* monoclinic barium hafnium sulfide Ba₂HfS₄ (P2₁/m, No. 11): r2SCAN+rVV10 shifted to the HSE06 gap direct absorption onset at α = 1 μm⁻¹ 3.77 eV, calculated optical absorption onset relative to Eg 0.33 eV, direct absorption onset at α = 10 μm⁻¹ 4.22 eV, α_dir(589 nm) 0.00 per μm, ideal solar cell efficiency for a 0.5 μm thick absorber with direct absorption only 0.6 %